Computed values

orthorhombic Ag₃Sn, (001) in-plane biaxial strain of -2.4% / GGA-PBEsol (remark: doubtful) / E(ε) − E(0): 8.151 meV/atom
TiHf₂NbO₈ (Cmmm, no. 65), (001) in-plane biaxial strain of +0.8% / MACE-MPA-0 (machine-learned potential) / E(ε) − E(0): 1.302 meV/atom / mean in-plane stress σ_∥ (positive = tensile): 2.153 GPa